Simulation summary

| Crystal | Space group | System | Functional | Remark | Result | expt. |
|---|---|---|---|---|---|---|
| cubic Mo (molybdenum) | #229 | (533) facet, stepped surface with (211) terraces, unreconstructed | RPBE on rescaled PBEsol geometries | not checked against measurements | work function φ 3.86 eV | Mo (Im-3m): work function = 4.55 eV (zero-temperature intercept of linear fit in T) |
| elementary step CH₃C(C)CH* + O* → CH₂C(C)CH* + OH* on Ru(101̄5) | - | - | optB88-vdW//rev-vdW-DF2 | the same calculation in rev-vdW-DF2 missed its lab check | E_TS − E_IS, with the reactants adsorbed separately as the initial state 1.49 eV | - |
| vacuum-separated HfO₂ (100) slab containing 6 cation planes and constructed from the non-centrosymmetric orthorhombic structure (space group Pca2_1) | - | polar axis c, 1×2 cell, bare, doped with 1 Al for Hf and 1 interstitial H per 51 Å² cell, dopants in the outermost cation layer | r2SCAN+rVV10 | not checked against measurements; the doped film is only metastable | mean effective coordination number (ECoN) of Al 3.9; mean distance from Al to its bonded neighbours 1.775 Å; average atoms-in-molecules (AIM) charge on aluminum 2.47 e; shortest d(Al–H) 3.82 Å; mean change of the bond vectors well away from the dopants 0.02 Å | - |
| adsorbed O atom on GaAs(110) with every outermost Ga capped by one OH and every outermost As by one H | - | coverage 0.74 per nm², reacted: OH (with H from the surface, on As) | rev-vdW-DF2//r2SCAN+rVV10 | not checked against measurements; the surface is metastable, as it has a lower form; other products may be lower | reactive adsorption energy relative to the gas-phase molecule (negative = exothermic) -5.47 eV | - |
| W (110), bare | - | reaction Ru(tmm)(CO)3 → Ru(tmm)(CO)2* + CO* (Ru(tmm)(CO)3 = tricarbonyl(trimethylenemethane)ruthenium) at a full inhibitor layer of pyridine (bound by pyridine → C5H4N* + ½ H2; 4.7 per nm²), 1.48 nm² periodic slab, gas held at 10 Pa | transition-state theory on r2SCAN+rVV10 | not checked against measurements; a higher saddle may lie on the way; an unconfirmed saddle; the inhibitors move aside, over an unknown barrier; with estimated vibrations | log10(net TOF / s⁻¹) at 150 °C, without competing reactions -27.8; log10(net TOF / s⁻¹) at 250 °C, without competing reactions -23.1; log10(net TOF / s⁻¹) at 350 °C, without competing reactions -19.9 | - |
| reaction of H₃O⁺(aq) with the GeO₂ model cluster Ge(OH)F₂-OGe(OH)₃ that hydrolyzes the Ge–O bond | - | microsolvated by 3 extra waters, 1 mol/L etchant, associative route | PBE0-D3(BJ)/SMD//B3LYP-D4 | this method missed its lab check; probably too high, as the hydronium must stay beside the bond | Gibbs free energy of association of the separated reactants into the reactant complex at 25 °C 22.1 kJ/mol; ΔG‡(TS1) vs. separated reactants (Ge–O formation, 25 °C) 41.0 kJ/mol; ΔG(INT1, adduct) at 25 °C relative to separated reactants 18.9 kJ/mol; free energy of the second transition state (formation of the Ge–O bond) relative to the isolated reactants at 25 °C 57.7 kJ/mol; G(INT2, adduct) − G(separated reactants) at 25 °C 20.6 kJ/mol; ΔG(INT3, adduct) vs. separated reactants at 25 °C 27.4 kJ/mol | - |
| the gas-phase dissociative ionization e⁻ + In(OH2) → In⁺ + H2O + 2 e⁻ | - | - | ωB97M-V//ωB97X-D3(BJ) | not checked against measurements | thermodynamic threshold (T = 0 K) 5.88 eV | - |
| pair of neighboring Se vacancies in the same atomic plane of a freestanding InSe monolayer | - | - | dielectric-dependent range-separated hybrid r2SCAN | such values missed their lab check | charge-state transition level (−/0) referenced to the VBM 2.13 eV; charge-state transition level (−/0) under the CBM 1.04 eV; ε(0/-1) − E_vac -4.81 eV; charge-state transition level (2−/−) referenced to the VBM 3.02 eV; charge-state transition level (2−/−) under the CBM 0.16 eV; ε(-1/-2) − E_vac -3.93 eV | - |
| a regular Si-Si bond with added N near the interface of nitrided SiO2 on Si(001) | - | 1.2 Å into the Si from interface 1 | HSE | one site in one model; not checked against measurements | E_b(N) at constant q = 0 (vs. free N atom, E_b > 0 means bound) 4.76 eV; energy required to remove N as a free atom with E_F at the top of the Si valence band 4.76 eV; binding energy referenced to a single N atom in vacuum (Fermi level midway between the Si VBM and CBM, positive for exothermic binding) 5.08 eV; BE relative to gas-phase atomic N (E_C − E_F = 0 in Si, positive = favorable binding) 5.64 eV | - |
| amorphous multicomponent oxide with In, Ga and Zn cations in a mole ratio of 1:1:2 | - | Ga atom (with a share of the trapped electrons; neighbours O at 1.86, 1.92 and 1.95 Å; nearest metal Zn at 2.41 Å; 3.28 Å from the defect) at interstitial H (charge -1; as a hydroxyl; nearest metals Zn at 2.3 Å, Zn at 2.3 Å, Ga at 2.5 Å, Ga at 2.8 Å and In at 3.0 Å) | r²SCAN | not checked against measurements; a learned potential made the glass; metals trap two of the electrons, and in HSE06 such forms are almost never as stable as charge +1; without the cell's charged background, about 0.2 eV higher per unit of positive charge; with the core hole its sign may differ | initial-state Ga 1s core-level shift (CLS) from the mean Ga binding energy in the defect-free film 0.07 eV; initial-state ΔBE(Ga 1s) vs. the same atom without the defect 0.21 eV | - |
| O vacancy close to the Si(001)/Si₄O₅N₂ interface | - | 3.4 Å into a-Si₄O₅N₂ from interface 2, 2 Si neighbors (E_F = E_VBM of Si, μ set by O₂ molecules) | r²SCAN | one site in one model; not checked against measurements | defect formation energy in charge state +2 7.82 eV; defect formation energy in charge state +1 7.50 eV; defect formation energy in charge state 0 6.05 eV | - |
| hydroxylated monoclinic HfO2(-111), with 2.3 terminal OH and 2.3 bridging OH per nm² | - | C atom (in C6H16HfN2; bonded to 2 H, N and C; C-N 1.45 Å, C-C 1.52 Å) of the adsorbed product of the step O-H* + O-Hf(NEtMe)3* → (O)2Hf(NEtMe)2* + HNEtMe (earlier: Hf(NEtMe)4 binds at O-H and loses NEtMe as HNEtMe), coverage 0.76 per nm² | r2SCAN ΔSCF on r2SCAN+rVV10 geometries | not checked against measurements; the product may have lower forms | C 1s XPS peak shift in binding energy, referenced to C with bonds to 2 H, N and C in Hf(NEtMe)4 vapour -0.11 eV; initial-state part of the C 1s shift (relative to C bonded to 2 H, N and C in gaseous Hf(NEtMe)4) 0.67 eV; final-state (screening) part of the C 1s shift (relative to C bonded to 2 H, N and C in gaseous Hf(NEtMe)4) -0.78 eV | - |
| the gas-phase ion-pair formation e⁻ + GaH2(OtBu) → GaH(OtBu)⁺ + H⁻ + e⁻ | - | - | B2GP-PLYP-D3(BJ)//ωB97X-D3(BJ) | not checked against measurements | thermodynamic threshold (T = 0 K) 9.43 eV | - |
| self-standing CeO₂(110) film of 8 cationic layers derived from the bulk Fm-3m fluorite structure | - | double-sided H₂O adsorption, 4 per side per 42 Å² cell | r2SCAN+rVV10 | not checked against measurements; sensitive to the arrangement of H | magnitude of the vacuum-level offset between the two faces 0.00 eV; ionization potential change ΔI compared with the bare slab (bulk valence band top to vacuum level, both faces averaged) 1.16 eV | - |
| InGaZnO₄ in the amorphous phase | - | O atom (bonded to 1 Ga and 2 Zn at 1.83 to 2.02 Å), pristine, quenched model 8 | HSE06 on r2SCAN geometries | such values missed their lab check; a learned potential made the glass | ¹⁷O quadrupole coupling constant (C_Q) 5.39 MHz | - |
| amorphous multicomponent oxide with In, Ga and Zn cations in a mole ratio of 1:2:1 | - | In atom (bonded to 5 O; to 6 O without the defect; 3.91 Å from the defect) at an O vacancy (charge 0; the missing O was bonded to 3 Ga; nearest metals Ga at 1.5 Å, Ga at 1.7 Å, Ga at 2.6 Å, Ga at 3.4 Å and Zn at 3.4 Å) | r²SCAN | such values missed their lab check, which had only other elements; a learned potential made the glass | ¹¹⁵In quadrupolar coupling constant C_Q 192 MHz; asymmetry parameter of the nuclear quadrupole interaction 0.44 | - |
| H2S adsorbed on fluorinated bixbyite In2O3(111), with 3.4 bridging F per nm² | - | coverage 0.56 per nm², intact | RPA+rSE@PBEsol//r2SCAN+rVV10 | not checked against measurements; at best metastable, as a reacted form is lower in r2SCAN+rVV10 | adsorption energy, defined as E(adsorbate/surface) − E(surface) − E(free adsorbate) -0.76 eV | - |
| Ge(100)-2×1 with each dimer capped by one OH and one H and all OH aligned along one side of the row | - | etch step (*Ge)2(*GeH)Ge(OH) + HCl(g) → (*Ge)2(*GeH)GeCl + H2O(g) (HCl replacing OH), at the Ge that starts bonded to O at 1.80, Ge at 2.44, Ge at 2.45 and Ge at 2.52 Å, whose 1.80 Å bond breaks, 1.28 nm² cell | HSE06-D3(BJ)//r2SCAN+rVV10 | its k-points omit Γ, so the gap may be too wide | calculated band gap of the thin slab before the reaction step, including surface states 1.77 eV; E_HOMO − E_vac of the slab before reaction -5.31 eV; E_LUMO (slab, before reaction, vs. vacuum) -3.54 eV; calculated thin-slab E_gap incl. surface states after reaction and desorption of any volatile product 1.76 eV; top of the slab's occupied states relative to vacuum at the end of the step, with any evolved gas removed -5.59 eV; vacuum-referenced energy of the slab's lowest unoccupied state after reaction and desorption of any volatile product -3.84 eV | - |
| rutile TiO₂ with 2 Al_Ti and 1 V_O per 16-f.u. cell | - | lowest arrangement found, (100) film at -1% biaxial strain, space group Cm, the ideal rutile cell's axes, single domain at 0 K and fixed strain | GGA-PBEsol | the same calculation in r2SCAN+rVV10 missed its lab check; the rutile cell can't hold a distortion that may lower it; the cell is polar, so this may be a frozen ferroelectric's response; undoped rutile TiO2 comes out much too soft | min. principal dielectric constant (static) 65.8; intermediate principal value of the static permittivity tensor 182; largest principal static dielectric constant 1700 | - |
| gas-phase reaction [In(NMe2)3]2 → 2 In(NMe2)3 | - | - | ωB97M-V//PBE0-D3(BJ) | not checked against measurements | dissociation enthalpy at 298 K 203.9 kJ/mol; Gibbs energy change on reaction at 298 K and 1 bar 138 kJ/mol; Gibbs energy change on reaction at 500 K and 1 bar 95 kJ/mol; Gibbs energy change on reaction at 700 K and 1 bar 53 kJ/mol | - |
| ferroelectric lithium metaniobate | #161 | lanthanum atom occupying a niobium lattice site, at the chemical-potential limit giving the lowest formation energy, Δμ(La) = -8.41 eV, Δμ(Nb) = -7.72 eV (elemental references) | r2SCAN with HSE06 band edges | not converged with the cell's size; not checked against measurements | formation energy (charge +3, Fermi level at VBM) 0.83 eV; formation energy (charge +2, Fermi level at VBM) 1.73 eV; formation energy (charge +1, Fermi level at VBM) 3.40 eV; formation energy (charge 0, Fermi level at VBM) 5.18 eV; formation energy (charge -1, Fermi level at VBM) 6.50 eV; formation energy (charge -2, Fermi level at VBM) 7.97 eV | - |
| gas-phase reaction InMe2Cl + H2O → InMeCl(OH) + CH4 | - | - | CCSD(T)//PBE0-D3(BJ) | not checked against measurements; the barrier from the reactants' complex may be much higher | ΔH‡ (298 K), one step, relative to separated reactants 63.7 kJ/mol | - |
| polar orthorhombic (Pca21) HfO₂ with Al on 6.25% of the cation sites and compensating vacancies on 1.56% of the O sites | - | Hf₃₀Al₂O₆₃ SQS (one configuration), (001) film strained biaxially by -3%, collective polarization reversal with role reversal of polar and spacer layers | LDA | not checked against measurements | polarization reversal barrier 68.4 meV per formula unit; energy difference between the reversed and initial states at fixed dopant positions 38.1 meV per formula unit; ½ΔP on switching, c-axis component 55.8 μC cm⁻² | - |
| pseudomorphic Al₀.₂₅Ga₀.₇₅N/GaN(0001) | - | Al atom (bonded to 3 N at 1.85 Å; 2.1 Å from the defect's centre; 1.2 Å into the Al0.25Ga0.75N from the interface at the N face (000-1) of GaN) at an N vacancy (charge +1; 0.9 Å into the GaN from the interface at the N face (000-1) of GaN) in a stack | r2SCAN ΔSCF on HSE06 geometries | atoms' shifts narrowly missed their lab check; one small model of the interface; the alloy is an ordered stand-in; the frozen core made Al's shifts 12% off in test molecules | ΔBE(Al 2p) vs. the interior average of defect-free Al₀.₂₅Ga₀.₇₅N 0.76 eV | - |
| the aqueous cleavage of the Ge-H bond of GeH(GeH3)2-H (a cluster model of germanium) by HF2⁻ | - | 4 further explicit waters, etchant at 1 mol/L, direct path with no adduct | LC-ωPBE-D3(BJ)/SMD//B3LYP-D4 | this method missed its lab check; the change with temperature is unreliable; ωB97M-V's barriers for Ge and SiGe are far above those from measured etch rates | common logarithm of the transition-state theory (TST) rate per bond per second in 1 molar etchant at 80 °C -8.8 | - |
| amorphous In-Ga-Zn oxide (In:Ga:Zn = 2:2:1) | - | O atom (bonded to 1 In, 1 Ga and 1 Zn; 3.72 Å from the defect) at interstitial H (charge -1; as a hydroxyl; nearest metals Zn at 2.6 Å, In at 2.7 Å, In at 2.8 Å, In at 3.0 Å and Ga at 3.2 Å) | r²SCAN | not checked against measurements; a learned potential made the glass; metals trap two of the electrons, and in HSE06 such forms are almost never as stable as charge +1; includes a lasting rearrangement of the glass; without the cell's charged background, about 0.2 eV higher per unit of positive charge; with the core hole its sign may differ | initial-state O 1s core-level shift (CLS) from the mean O binding energy in the defect-free film 0.20 eV; initial-state ΔBE(O 1s) vs. the same atom without the defect -0.12 eV | - |
| c-boron monophosphide | - | arsenic atom occupying a boron lattice site, +2 charge state, excluding phonon scattering by free carriers | PBEsol (partly with r2SCAN force constants) + T-matrix and Boltzmann transport | the same calculation in r2SCAN missed its lab check on dopants that give free carriers; from a small supercell, whose images affect the defect strongly | defect concentration giving Δκ_L/κ_L,0 = −10% at 300 K 1.4e+18 cm⁻³; defect concentration giving Δκ_L/κ_L,0 = −50% at 300 K 3.5e+19 cm⁻³ | - |
| monoclinic zirconium(IV) oxide | #14 | iridium atom occupying a zirconium lattice site | r2SCAN with HSE06 band edges | - | lowest stable charge state -3 e | - |
| gas-phase dissociative electron attachment e⁻ + CH2=CF → CF⁻ + CH2 | - | parent molecule: 1-fluorovinyl radical | B2GP-PLYP-D3(BJ)//ωB97X-D3(BJ) | not checked against measurements | thermodynamic threshold (T = 0 K) 4.86 eV | - |
| gas-phase dissociative electron attachment e⁻ + WOF4(NHMe2) → WOF3(NHMe2)⁻ + F | - | - | B2GP-PLYP-D3(BJ)//ωB97X-D3(BJ) | not checked against measurements; a ground state's spin is unsure | thermodynamic threshold (T = 0 K) 4.36 eV | - |
| amorphous Ga-Zn oxide (Ga:Zn = 1:2) | - | Ga atom (bonded to 4 O at 1.82 to 1.90 Å), defect-free, quenched sample 1 | HSE06 on r2SCAN geometries | such values missed their lab check; a learned potential made the glass | ⁷¹Ga quadrupole coupling C_Q (eQV_zz/h) -10.6 MHz | - |
| reaction Ti(N(CH3)2)2Cl* + AlH3Cl* → TiH(N(CH3)2)2Cl* + AlH2Cl* on Al-terminated γ-TiAl(110) | - | - | r2SCAN+rVV10//rev-vdW-DF2 | this method puts whole depositions too far uphill; a bond is so stretched that an adsorbate may be little more than its pieces; the slab's lower magnetic state isn't used | reaction energy relative to isolated adsorbed species, without coadsorbate interactions -0.19 eV | - |